gas-phase abstraction Ru(C2H5)Cp(CO)2 + Br → Ru(CH3CH)Cp(CO)2 + HBr; collision-limit rate theory on ωB97M-V//ωB97X-D3(BJ) (remark: not checked against measurements; no saddle was found, and the real rate may be far lower); log10 of an upper bound on the reaction probability per collision (100 °C, high-pressure limit) -4.5; log10 of an upper bound on the reaction probability per collision (200 °C, high-pressure limit) -3.1; log10 of an upper bound on the reaction probability per collision (300 °C, high-pressure limit) -2.2; log10 of an upper bound on the reaction probability per collision (400 °C, high-pressure limit) -1.6
gaseous GeClBr3, name: tribromochlorogermane; binary-encounter-Bethe (BEB) theory on G0W0 levels//ωB97X-D3(BJ) (remark: not checked against measurements); total electron-impact ionization cross section at 12 eV 0.415 Å²; total electron-impact ionization cross section at 15 eV 3.35 Å²; total electron-impact ionization cross section at 20 eV 8.26 Å²; total electron-impact ionization cross section at 30 eV 14.3 Å²; total electron-impact ionization cross section at 50 eV 18.3 Å²; total electron-impact ionization cross section at 70 eV 18.6 Å²